Relaxed structures from a DFT study of MoF6 adsorbed on hydroxylated β-Ga2O3(010), with 5.8 terminal OH and 5.8 bridging OH per nm²

They can include metastable forms and reference structures, such as a clean host or a free molecule. Learned potentials proposed many of the starting structures, and made any amorphous part.

A slab (F6Ga48H32MoO88), relaxed in r2SCAN+rVV10 with the first 64 atoms held:
175
Lattice="11.595 0 0 -2.9132 11.8541 0 0 0 33" pbc="T T F"
H 0.086 2.013 5
H 5.877 2.017 5.003
H 3.481 5.823 5.08
H 9.279 5.826 5.08
H 0.776 6.104 5.14
H 6.575 6.106 5.142
H 3.143 9.469 5.338
H 8.938 9.467 5.337
O 2.661 6.245 5.365
O 8.458 6.245 5.366
O -0.102 5.953 5.536
O 5.697 5.956 5.538
O 2.764 10.25 5.752
O 8.56 10.249 5.751
O -0.211 1.915 5.909
O 5.583 1.913 5.912
H -0.789 7.461 6.334
H 5.008 7.463 6.335
H 4.661 0.448 6.402
H 10.461 0.448 6.402
H -1.98 11.414 6.382
H 3.818 11.414 6.382
H 4.384 3.201 6.571
H 10.173 3.206 6.567
Ga 0.117 4.928 7.009
Ga 5.914 4.929 7.009
Ga 2.827 6.977 6.999
Ga 8.624 6.977 7
O 1.466 0.061 7.066
O 7.263 0.061 7.067
O -1.32 7.886 7.054
O 4.476 7.888 7.054
O 1.3 11.826 7.138
O 7.098 11.827 7.137
O 1.547 3.789 7.156
O 7.344 3.789 7.156
O 4.306 3.982 7.152
O 10.102 3.982 7.155
O 1.374 8.075 7.207
O 7.172 8.075 7.207
Ga 1.709 9.922 7.244
Ga 7.506 9.922 7.244
Ga 1.116 1.959 7.26
Ga 6.912 1.959 7.261
Ga 2.921 4.041 8.534
Ga 8.717 4.042 8.535
Ga 4.236 1.048 8.644
Ga 10.034 1.049 8.644
O 2.686 2.036 8.598
O 8.483 2.036 8.598
O 0.06 5.902 8.586
O 5.857 5.903 8.587
O 2.857 5.961 8.554
O 8.654 5.961 8.554
Ga -0.029 7.827 8.558
Ga 5.768 7.827 8.558
O 0.17 9.835 8.603
O 5.967 9.835 8.604
Ga -1.381 10.825 8.586
Ga 4.416 10.825 8.587
O 2.834 9.941 8.747
O 8.632 9.941 8.747
O 0.025 1.931 8.768
O 5.823 1.93 8.769
O -1.286 7.887 10.039
O 1.543 3.852 10.131
O 7.342 3.86 10.119
O 4.148 3.987 10.06
O 9.948 3.991 10.052
Ga -0.033 4.844 10.075
Ga 5.763 4.844 10.076
Ga 2.9 7.007 10.068
Ga 8.704 7.011 10.065
O 4.519 7.862 10.061
O 1.329 8.009 10.135
O 7.127 8.005 10.148
O 10.074 0.043 10.186
O 4.275 0.05 10.191
Ga 1.331 1.869 10.216
Ga 7.127 1.876 10.208
Ga 1.547 9.992 10.21
Ga 7.344 9.986 10.214
O -1.404 11.811 10.159
O 4.395 11.816 10.151
O 8.576 2.073 11.622
Ga 2.968 4.044 11.57
Ga 8.78 4.071 11.566
O 0.048 5.903 11.58
O 5.842 5.866 11.617
O 2.814 5.963 11.585
O 8.607 5.988 11.589
Ga -0.119 7.819 11.568
Ga 5.692 7.791 11.593
Ga 4.353 1.067 11.735
Ga 10.153 1.079 11.718
O 0.172 1.938 11.734
O 5.951 1.968 11.724
O 2.773 2.062 11.65
O 0.097 9.8 11.651
O 5.896 9.779 11.653
O 2.711 9.914 11.72
O 8.511 9.92 11.744
Ga -1.475 10.805 11.713
Ga 4.321 10.782 11.688
O 10.044 4.033 13.031
O -1.407 7.859 13.016
O 7.43 3.923 13.126
O 4.208 4.018 13.07
Ga 5.828 4.785 13.096
Ga 0.039 4.9 13.109
Ga 2.813 6.957 13.121
Ga 8.598 6.98 13.135
O 4.453 7.756 13.075
O 10.114 0.048 13.234
Ga 1.417 1.888 13.245
Ga 7.246 1.891 13.188
O 1.596 3.907 13.176
O 1.262 7.948 13.179
O 7.028 7.95 13.229
Ga 1.449 9.965 13.237
Ga 7.264 9.99 13.231
O 4.392 11.844 13.188
O 4.296 0.033 13.258
O -1.426 11.828 13.256
O 8.613 2.125 14.547
Ga -0.313 7.865 14.541
O 5.882 1.998 14.592
O 2.852 2.132 14.571
Ga 3.052 4.003 14.572
Ga 8.924 3.994 14.562
O 0.099 5.968 14.626
Ga 5.516 8.019 14.606
O 0.05 9.706 14.594
O 5.865 9.83 14.585
O 2.824 9.937 14.583
O 0.057 1.998 14.664
O 2.86 5.886 14.656
O 8.622 5.928 14.666
O 8.564 9.909 14.745
Ga 4.293 1.025 14.828
Ga 10.05 1.036 14.802
O 5.848 5.76 14.77
Ga -1.38 10.828 14.824
Ga 4.389 10.921 14.788
H 2.958 9.122 15.123
H -0.095 2.823 15.172
H -0.361 5.475 15.348
H 9.165 6.437 15.348
H 3.273 6.483 15.338
H 6.366 2.072 15.428
H 8.017 10.297 15.466
O 3.958 7.93 15.714
O 10.299 4.041 15.85
F 7.224 3.954 15.858
F 4.547 4.146 15.982
O -1.391 7.525 16.013
O 10.239 0.028 16.29
O 1.9 3.776 16.333
F 6.474 7.439 16.27
H 1.964 2.805 16.397
H -1.837 8.287 16.393
O -1.263 11.666 16.412
O 4.451 11.759 16.371
O 4.498 0.333 16.463
Mo 6.132 5.409 16.524
H 0.767 0.069 16.712
H 4.156 8.019 16.651
H 3.548 11.841 16.723
H 6.457 11.757 16.706
H 3.643 0.033 16.807
H 10.015 4.036 16.768
H 2.354 4.138 17.105
F 7.708 5.816 17.369
F 4.755 6.175 17.479
F 5.988 4.151 17.886

A slab (F6Ga48H32MoO88), relaxed in r2SCAN+rVV10 with the first 64 atoms held:
175
Lattice="11.595 0 0 -2.9132 11.8541 0 0 0 33" pbc="T T F"
H 0.086 2.013 5
H 5.877 2.017 5.003
H 3.481 5.823 5.08
H 9.279 5.826 5.08
H 0.776 6.104 5.14
H 6.575 6.106 5.142
H 3.143 9.469 5.338
H 8.938 9.467 5.337
O 2.661 6.245 5.365
O 8.458 6.245 5.366
O -0.102 5.953 5.536
O 5.697 5.956 5.538
O 2.764 10.25 5.752
O 8.56 10.249 5.751
O -0.211 1.915 5.909
O 5.583 1.913 5.912
H -0.789 7.461 6.334
H 5.008 7.463 6.335
H 4.661 0.448 6.402
H 10.461 0.448 6.402
H -1.98 11.414 6.382
H 3.818 11.414 6.382
H 4.384 3.201 6.571
H 10.173 3.206 6.567
Ga 0.117 4.928 7.009
Ga 5.914 4.929 7.009
Ga 2.827 6.977 6.999
Ga 8.624 6.977 7
O 1.466 0.061 7.066
O 7.263 0.061 7.067
O -1.32 7.886 7.054
O 4.476 7.888 7.054
O 1.3 11.826 7.138
O 7.098 11.827 7.137
O 1.547 3.789 7.156
O 7.344 3.789 7.156
O 4.306 3.982 7.152
O 10.102 3.982 7.155
O 1.374 8.075 7.207
O 7.172 8.075 7.207
Ga 1.709 9.922 7.244
Ga 7.506 9.922 7.244
Ga 1.116 1.959 7.26
Ga 6.912 1.959 7.261
Ga 2.921 4.041 8.534
Ga 8.717 4.042 8.535
Ga 4.236 1.048 8.644
Ga 10.034 1.049 8.644
O 2.686 2.036 8.598
O 8.483 2.036 8.598
O 0.06 5.902 8.586
O 5.857 5.903 8.587
O 2.857 5.961 8.554
O 8.654 5.961 8.554
Ga -0.029 7.827 8.558
Ga 5.768 7.827 8.558
O 0.17 9.835 8.603
O 5.967 9.835 8.604
Ga -1.381 10.825 8.586
Ga 4.416 10.825 8.587
O 2.834 9.941 8.747
O 8.632 9.941 8.747
O 0.025 1.931 8.768
O 5.823 1.93 8.769
O 4.141 3.97 10.046
O 1.531 3.84 10.13
O 7.339 3.856 10.126
O 9.943 3.982 10.056
Ga -0.042 4.843 10.078
Ga 5.753 4.837 10.07
Ga 2.916 7.002 10.076
Ga 8.694 7.021 10.06
O -1.278 7.88 10.052
O 4.516 7.892 10.061
O 1.34 8.013 10.141
O 7.126 8.023 10.126
O -1.394 11.813 10.147
O 4.284 0.042 10.192
O 10.056 0.058 10.203
Ga 1.32 1.864 10.216
Ga 7.133 1.878 10.217
Ga 1.546 9.987 10.179
Ga 7.327 10 10.2
O 4.382 11.818 10.152
O 2.758 2.021 11.644
Ga 2.956 4.035 11.555
Ga 8.765 4.077 11.57
O 0.092 5.89 11.586
O 5.839 5.896 11.568
O 2.863 5.969 11.598
O 8.651 6.001 11.582
Ga -0.104 7.785 11.578
Ga 5.701 7.818 11.604
O 0.073 9.805 11.61
O 5.888 9.823 11.64
Ga 4.355 1.081 11.727
O 0.154 1.855 11.738
O 5.962 1.938 11.731
O 8.565 2.066 11.665
O 2.705 9.935 11.746
O 8.491 9.964 11.725
Ga -1.502 10.828 11.699
Ga 4.317 10.811 11.698
Ga 10.113 1.038 11.788
O 4.272 3.94 12.983
O 10.045 4.106 13.015
O 1.613 3.862 13.105
O 7.387 3.917 13.13
Ga 0.088 4.89 13.128
Ga 5.831 4.89 13.086
Ga 2.91 6.993 13.132
Ga 8.699 7.018 13.12
O -1.273 7.845 13.104
O 4.501 7.842 13.124
O 7.101 7.941 13.089
Ga 1.342 9.984 13.085
Ga 1.354 1.837 13.243
Ga 7.203 1.945 13.239
O 1.342 7.973 13.153
Ga 7.254 9.974 13.221
O 4.293 11.851 13.232
O 4.327 0.03 13.269
O -1.442 11.745 13.305
O 10.033 0.053 13.364
O -0.074 2.093 14.533
Ga 3.15 3.913 14.464
Ga 8.984 4.069 14.54
O 5.879 9.705 14.528
O 2.71 2.097 14.592
O 8.578 2.25 14.597
O 2.82 5.785 14.556
O 5.743 5.863 14.645
O 8.573 5.939 14.624
Ga -0.071 7.842 14.64
Ga 5.766 7.817 14.65
O 0.242 9.774 14.575
O 8.588 9.762 14.62
O 5.837 1.901 14.723
O 0.1 5.906 14.682
Ga 4.182 1.013 14.827
Ga -1.378 10.574 14.776
Ga 4.62 10.928 14.773
Ga 9.948 1.048 14.974
H 5.692 2.724 15.235
H 0.198 2.543 15.343
H -0.484 5.446 15.346
H 5.242 5.387 15.345
H 8.095 6.458 15.34
H 8.31 9.082 15.286
O 3.044 10.023 15.34
H 2.598 6.243 15.379
O 4.408 3.941 15.873
O 7.222 7.745 15.876
F 1.816 7.826 15.859
F 4.206 7.791 15.89
O 10.172 4.146 15.985
O 8.21 0.168 16.054
H 7.689 0.98 16.121
O -1.196 8.044 16.074
O -1.441 11.434 16.419
O 3.846 0.483 16.52
O 10.798 0.548 16.536
H 2.349 0.042 16.631
H 0.558 0.079 16.561
H 4.095 3.68 16.743
H 9.805 4.555 16.774
H 6.98 7.912 16.791
H -0.692 8.367 16.83
Mo 2.926 9.135 16.902
H 1.574 11.785 16.988
H 10.188 0.048 17.088
F 1.156 9.365 17.463
F 4.674 9.456 17.469
F 2.87 10.802 17.81
F 2.997 7.718 18.105

A slab (F6Ga48H32MoO88), relaxed in r2SCAN+rVV10 with the first 64 atoms held:
175
Lattice="11.595 0 0 -2.9132 11.8541 0 0 0 33" pbc="T T F"
H 0.086 2.013 5
H 5.877 2.017 5.003
H 3.481 5.823 5.08
H 9.279 5.826 5.08
H 0.776 6.104 5.14
H 6.575 6.106 5.142
H 3.143 9.469 5.338
H 8.938 9.467 5.337
O 2.661 6.245 5.365
O 8.458 6.245 5.366
O -0.102 5.953 5.536
O 5.697 5.956 5.538
O 2.764 10.25 5.752
O 8.56 10.249 5.751
O -0.211 1.915 5.909
O 5.583 1.913 5.912
H -0.789 7.461 6.334
H 5.008 7.463 6.335
H 4.661 0.448 6.402
H 10.461 0.448 6.402
H -1.98 11.414 6.382
H 3.818 11.414 6.382
H 4.384 3.201 6.571
H 10.173 3.206 6.567
Ga 0.117 4.928 7.009
Ga 5.914 4.929 7.009
Ga 2.827 6.977 6.999
Ga 8.624 6.977 7
O 1.466 0.061 7.066
O 7.263 0.061 7.067
O -1.32 7.886 7.054
O 4.476 7.888 7.054
O 1.3 11.826 7.138
O 7.098 11.827 7.137
O 1.547 3.789 7.156
O 7.344 3.789 7.156
O 4.306 3.982 7.152
O 10.102 3.982 7.155
O 1.374 8.075 7.207
O 7.172 8.075 7.207
Ga 1.709 9.922 7.244
Ga 7.506 9.922 7.244
Ga 1.116 1.959 7.26
Ga 6.912 1.959 7.261
Ga 2.921 4.041 8.534
Ga 8.717 4.042 8.535
Ga 4.236 1.048 8.644
Ga 10.034 1.049 8.644
O 2.686 2.036 8.598
O 8.483 2.036 8.598
O 0.06 5.902 8.586
O 5.857 5.903 8.587
O 2.857 5.961 8.554
O 8.654 5.961 8.554
Ga -0.029 7.827 8.558
Ga 5.768 7.827 8.558
O 0.17 9.835 8.603
O 5.967 9.835 8.604
Ga -1.381 10.825 8.586
Ga 4.416 10.825 8.587
O 2.834 9.941 8.747
O 8.632 9.941 8.747
O 0.025 1.931 8.768
O 5.823 1.93 8.769
O 4.149 3.979 10.048
O 9.949 3.979 10.048
O -1.292 7.881 10.044
O 4.504 7.875 10.041
O 1.541 3.849 10.137
O 7.341 3.848 10.13
Ga -0.036 4.841 10.07
Ga 5.763 4.836 10.067
Ga 2.896 7 10.077
Ga 8.697 7.001 10.076
O 1.33 8.015 10.143
O 7.128 8.01 10.137
O 4.272 0.048 10.19
O 10.077 0.046 10.185
Ga 1.329 1.873 10.218
Ga 7.128 1.868 10.219
Ga 1.552 9.992 10.213
Ga 7.344 9.988 10.211
O -1.401 11.819 10.151
O 4.398 11.813 10.157
Ga 2.987 4.044 11.565
Ga 8.783 4.043 11.563
O 0.048 5.905 11.572
O 5.849 5.894 11.569
O 2.804 5.96 11.599
O 8.625 5.961 11.599
Ga -0.128 7.822 11.574
Ga 5.673 7.81 11.566
O 5.888 9.794 11.642
Ga 4.354 1.061 11.738
Ga 10.15 1.064 11.727
O 0.171 1.925 11.744
O 5.969 1.922 11.739
O 2.776 2.059 11.662
O 8.574 2.059 11.653
O 0.09 9.803 11.656
O 2.709 9.943 11.742
O 8.506 9.934 11.742
Ga -1.482 10.81 11.695
Ga 4.323 10.813 11.713
O 4.284 4.009 13.005
O 10.101 3.993 12.999
O 4.388 7.829 13.018
O -1.41 7.856 13.036
Ga 0.084 4.895 13.089
Ga 5.88 4.883 13.089
Ga 2.797 6.959 13.148
Ga 8.605 6.954 13.149
O 10.066 0.028 13.238
Ga 1.411 1.901 13.247
O 1.632 3.899 13.184
O 7.445 3.912 13.16
O 7.049 7.935 13.158
O 1.241 7.952 13.171
Ga 1.454 9.957 13.234
Ga 7.233 9.952 13.226
O -1.441 11.827 13.247
O 4.258 0.03 13.262
Ga 7.212 1.896 13.253
O 4.364 11.827 13.263
Ga 3.213 3.99 14.529
Ga 9.018 3.992 14.515
Ga 5.502 7.837 14.533
O 5.81 2.004 14.604
O 2.782 2.15 14.642
O 8.586 2.166 14.627
O 5.913 5.938 14.611
O 0.118 5.955 14.605
Ga -0.296 7.846 14.554
O 0.043 9.702 14.624
O 5.835 9.68 14.56
O 0.046 1.919 14.714
O 2.858 5.885 14.681
O 8.673 5.878 14.685
O 2.753 9.855 14.712
O 8.526 9.895 14.742
Ga -1.427 10.752 14.747
Ga 4.226 1.026 14.829
Ga 9.985 0.994 14.819
Ga 4.394 10.784 14.804
H -0.125 2.763 15.197
H 5.775 2.756 15.222
H -0.315 5.468 15.345
H 5.46 5.462 15.346
H 3.385 6.392 15.369
H 9.191 6.393 15.378
H 2.242 10.291 15.439
H 7.99 10.319 15.468
O 10.384 4.011 15.83
H 1.121 0.915 15.947
O 4.524 4.033 15.881
O -1.359 7.501 16.024
O 4.451 7.499 16.019
O 1.543 0.067 16.195
O 7.239 11.748 16.224
O 1.725 11.838 16.237
O 4.545 11.519 16.43
H -1.667 8.252 16.543
H 4.118 8.268 16.491
H 6.366 11.624 16.642
H 6.607 0.023 16.718
H 10.14 3.875 16.75
H 4.224 3.986 16.794
H 1.01 11.609 16.846
F -2.445 10.039 17.491
F -0.157 10.442 17.708
F 0.404 1.284 17.93
Mo -1.621 11.538 18.267
F 2.685 0.933 18.36
F 8.461 11.375 19.31
F -0.908 11.064 19.891

A slab (F6Ga48H32MoO88), relaxed in r2SCAN+rVV10 with the first 64 atoms held:
175
Lattice="11.595 0 0 -2.9132 11.8541 0 0 0 33" pbc="T T F"
H 0.086 2.013 5
H 5.877 2.017 5.003
H 3.481 5.823 5.08
H 9.279 5.826 5.08
H 0.776 6.104 5.14
H 6.575 6.106 5.142
H 3.143 9.469 5.338
H 8.938 9.467 5.337
O 2.661 6.245 5.365
O 8.458 6.245 5.366
O -0.102 5.953 5.536
O 5.697 5.956 5.538
O 2.764 10.25 5.752
O 8.56 10.249 5.751
O -0.211 1.915 5.909
O 5.583 1.913 5.912
H -0.789 7.461 6.334
H 5.008 7.463 6.335
H 4.661 0.448 6.402
H 10.461 0.448 6.402
H -1.98 11.414 6.382
H 3.818 11.414 6.382
H 4.384 3.201 6.571
H 10.173 3.206 6.567
Ga 0.117 4.928 7.009
Ga 5.914 4.929 7.009
Ga 2.827 6.977 6.999
Ga 8.624 6.977 7
O 1.466 0.061 7.066
O 7.263 0.061 7.067
O -1.32 7.886 7.054
O 4.476 7.888 7.054
O 1.3 11.826 7.138
O 7.098 11.827 7.137
O 1.547 3.789 7.156
O 7.344 3.789 7.156
O 4.306 3.982 7.152
O 10.102 3.982 7.155
O 1.374 8.075 7.207
O 7.172 8.075 7.207
Ga 1.709 9.922 7.244
Ga 7.506 9.922 7.244
Ga 1.116 1.959 7.26
Ga 6.912 1.959 7.261
Ga 2.921 4.041 8.534
Ga 8.717 4.042 8.535
Ga 4.236 1.048 8.644
Ga 10.034 1.049 8.644
O 2.686 2.036 8.598
O 8.483 2.036 8.598
O 0.06 5.902 8.586
O 5.857 5.903 8.587
O 2.857 5.961 8.554
O 8.654 5.961 8.554
Ga -0.029 7.827 8.558
Ga 5.768 7.827 8.558
O 0.17 9.835 8.603
O 5.967 9.835 8.604
Ga -1.381 10.825 8.586
Ga 4.416 10.825 8.587
O 2.834 9.941 8.747
O 8.632 9.941 8.747
O 0.025 1.931 8.768
O 5.823 1.93 8.769
O 4.151 3.974 10.047
O 9.942 3.976 10.048
O -1.295 7.885 10.037
O 4.507 7.882 10.042
O 1.541 3.849 10.129
O 7.336 3.837 10.138
Ga -0.04 4.834 10.064
Ga 5.763 4.835 10.066
Ga 2.899 7.005 10.072
Ga 8.694 7.004 10.074
O 1.331 8.018 10.137
O 7.126 8.017 10.141
O 4.271 0.048 10.184
O 10.074 0.048 10.191
Ga 1.329 1.872 10.214
Ga 7.132 1.858 10.227
Ga 1.553 9.993 10.203
Ga 7.341 9.993 10.213
O -1.399 11.818 10.151
O 4.394 11.804 10.171
Ga 2.983 4.05 11.561
Ga 8.776 4.038 11.566
O 0.052 5.908 11.554
O 5.846 5.895 11.567
O 2.826 5.968 11.592
O 8.609 5.961 11.591
Ga -0.127 7.818 11.56
Ga 5.673 7.814 11.57
O 0.083 9.808 11.647
Ga 10.154 1.047 11.75
Ga 4.354 1.073 11.715
O 0.171 1.915 11.732
O 8.578 2.042 11.665
O 2.775 2.061 11.652
O 5.886 9.804 11.662
O 8.499 9.947 11.745
O 2.698 9.957 11.737
Ga -1.489 10.821 11.702
O 5.986 1.894 11.766
Ga 4.317 10.822 11.752
O 4.295 3.989 13.002
O 10.092 4.027 12.987
O -1.411 7.848 13.017
O 4.4 7.844 13.027
O 1.645 3.931 13.144
Ga 0.085 4.904 13.075
Ga 5.888 4.869 13.077
Ga 2.809 6.972 13.136
Ga 8.598 6.96 13.137
O 1.241 7.94 13.147
Ga 1.396 1.914 13.244
O 7.443 3.891 13.165
O 7.043 7.944 13.157
Ga 1.421 9.968 13.198
Ga 7.229 9.952 13.235
O 4.25 0.05 13.253
O 10.064 0.025 13.283
Ga 7.246 1.861 13.279
O -1.436 11.831 13.261
O 4.356 11.788 13.336
Ga 3.201 4.03 14.513
Ga 9.031 4.006 14.516
Ga -0.292 7.834 14.525
Ga 5.515 7.828 14.548
O 0.007 2.024 14.587
O 2.757 2.194 14.62
O 8.624 2.182 14.615
O 0.117 5.945 14.606
O 5.927 5.929 14.591
O 0.067 9.685 14.591
O 5.87 9.677 14.638
O 2.759 9.884 14.612
Ga 4.217 1.114 14.739
O 5.851 1.957 14.692
O 2.863 5.91 14.68
O 8.665 5.894 14.675
O 8.565 9.826 14.714
Ga -1.41 10.752 14.758
Ga 10.021 1.025 14.858
Ga 4.404 10.732 14.918
H -0.042 2.791 15.188
H 5.8 2.731 15.285
H -0.337 5.459 15.338
H 5.474 5.452 15.323
H 3.404 6.425 15.366
H 9.192 6.398 15.364
H 8.063 10.267 15.441
H 2.322 9.742 15.462
O 4.524 4.014 15.864
O 10.348 4.062 15.869
O -1.333 7.507 16.02
O 4.447 7.455 16.008
F 7.752 0.19 16.116
O 10.61 0.039 16.246
O 4.041 0.179 16.327
O -1.21 11.473 16.42
H -1.694 8.272 16.477
H 4.228 8.209 16.572
H 0.096 11.848 16.572
H 0.891 0.085 16.688
H 10.052 3.982 16.781
H 4.236 4.131 16.773
F 3.882 10.022 16.826
H 7.034 11.589 16.885
H 4.713 0.234 17.061
F 6.115 10.438 17.829
O 5.925 0.224 18.067
F 8.499 0.993 18.3
Mo 4.501 11.324 18.38
F 3.986 9.738 19.198
F 4.676 11.737 20.171

A slab (Ga48H32O88), relaxed in r2SCAN+rVV10 with the first 64 atoms held:
168
Lattice="11.595 0 0 -2.9132 11.8541 0 0 0 29" pbc="T T F"
H 0.086 2.013 5
H 5.877 2.017 5.003
H 3.481 5.823 5.08
H 9.279 5.826 5.08
H 0.776 6.104 5.14
H 6.575 6.106 5.142
H 3.143 9.469 5.338
H 8.938 9.467 5.337
O 2.661 6.245 5.365
O 8.458 6.245 5.366
O -0.102 5.953 5.536
O 5.697 5.956 5.538
O 2.764 10.25 5.752
O 8.56 10.249 5.751
O -0.211 1.915 5.909
O 5.583 1.913 5.912
H -0.789 7.461 6.334
H 5.008 7.463 6.335
H 4.661 0.448 6.402
H 10.461 0.448 6.402
H -1.98 11.414 6.382
H 3.818 11.414 6.382
H 4.384 3.201 6.571
H 10.173 3.206 6.567
Ga 0.117 4.928 7.009
Ga 5.914 4.929 7.009
Ga 2.827 6.977 6.999
Ga 8.624 6.977 7
O 1.466 0.061 7.066
O 7.263 0.061 7.067
O -1.32 7.886 7.054
O 4.476 7.888 7.054
O 1.3 11.826 7.138
O 7.098 11.827 7.137
O 1.547 3.789 7.156
O 7.344 3.789 7.156
O 4.306 3.982 7.152
O 10.102 3.982 7.155
O 1.374 8.075 7.207
O 7.172 8.075 7.207
Ga 1.709 9.922 7.244
Ga 7.506 9.922 7.244
Ga 1.116 1.959 7.26
Ga 6.912 1.959 7.261
Ga 2.921 4.041 8.534
Ga 8.717 4.042 8.535
Ga 4.236 1.048 8.644
Ga 10.034 1.049 8.644
O 2.686 2.036 8.598
O 8.483 2.036 8.598
O 0.06 5.902 8.586
O 5.857 5.903 8.587
O 2.857 5.961 8.554
O 8.654 5.961 8.554
Ga -0.029 7.827 8.558
Ga 5.768 7.827 8.558
O 0.17 9.835 8.603
O 5.967 9.835 8.604
Ga -1.381 10.825 8.586
Ga 4.416 10.825 8.587
O 2.834 9.941 8.747
O 8.632 9.941 8.747
O 0.025 1.931 8.768
O 5.823 1.93 8.769
O 4.154 3.979 10.048
O 9.949 3.982 10.048
O -1.292 7.886 10.038
O 4.508 7.88 10.039
O 1.544 3.845 10.135
O 7.338 3.849 10.132
Ga -0.031 4.838 10.071
Ga 5.763 4.846 10.082
Ga 2.897 7.01 10.059
Ga 8.699 7.006 10.069
O 1.328 8.017 10.138
O 7.13 8.014 10.139
O 10.072 0.05 10.189
O 4.272 0.052 10.193
Ga 1.33 1.87 10.22
Ga 7.123 1.869 10.217
Ga 1.545 9.996 10.211
Ga 7.346 9.995 10.214
O -1.404 11.815 10.156
O 4.396 11.815 10.156
Ga 2.996 4.037 11.568
Ga 8.778 4.052 11.559
O 0.046 5.906 11.571
O 5.851 5.898 11.595
O 2.813 5.954 11.565
O 8.615 5.967 11.587
Ga -0.13 7.825 11.567
Ga 5.681 7.814 11.559
Ga 10.153 1.069 11.73
O 0.178 1.92 11.747
O 5.96 1.925 11.747
O 2.783 2.055 11.659
O 8.572 2.065 11.655
O 0.087 9.808 11.651
O 5.893 9.796 11.651
O 2.696 9.95 11.736
O 8.504 9.941 11.749
Ga -1.481 10.817 11.714
Ga 4.317 10.8 11.706
Ga 4.351 1.047 11.751
O 4.29 4.013 13.019
O 10.085 4.009 13.001
O 4.385 7.841 12.999
O -1.427 7.856 13.016
Ga 0.08 4.893 13.089
Ga 5.871 4.904 13.14
Ga 2.788 6.973 13.083
Ga 8.59 6.958 13.133
Ga 7.213 1.901 13.227
O 1.631 3.905 13.169
O 7.435 3.928 13.162
O 1.23 7.949 13.151
O 7.036 7.944 13.174
Ga 1.437 9.96 13.245
Ga 7.253 9.965 13.239
O 4.387 11.825 13.243
O 4.296 0.032 13.295
O 10.078 0.039 13.253
Ga 1.432 1.897 13.259
O -1.418 11.829 13.265
Ga 3.191 4.01 14.537
Ga 8.99 4.002 14.508
Ga -0.324 7.852 14.531
Ga 5.473 7.868 14.511
O 2.827 2.167 14.605
O 8.58 2.166 14.619
O 2.797 5.91 14.604
O 0.074 5.957 14.61
O 0.051 9.689 14.599
O 5.871 9.706 14.611
O 2.835 9.837 14.607
O 0.047 1.959 14.662
O 5.901 2.005 14.706
O 8.627 5.894 14.675
O 5.843 5.969 14.681
O 8.556 9.915 14.748
Ga 10.018 1.04 14.809
Ga -1.379 10.816 14.819
Ga 4.413 10.814 14.797
Ga 4.265 1.048 14.854
H -0.021 2.748 15.232
H 2.861 9.094 15.234
H -0.38 5.467 15.336
H 3.253 6.399 15.331
H 6.456 1.697 15.449
H 5.314 5.468 15.366
H 9.155 6.405 15.358
H 8.014 10.311 15.469
O 10.31 4.043 15.863
O 4.168 7.808 15.876
O 4.236 4.34 16.034
O -1.391 7.527 16.017
O 10.169 0.015 16.287
O 4.362 11.795 16.311
H -1.767 8.312 16.425
O -1.202 11.555 16.445
O 4.479 0.329 16.48
H 4.583 3.556 16.468
H 0.927 0.197 16.704
H 3.46 11.751 16.679
H 6.386 11.765 16.703
H 3.611 0.04 16.806
H 10.013 4.02 16.776
H 4.476 7.809 16.786
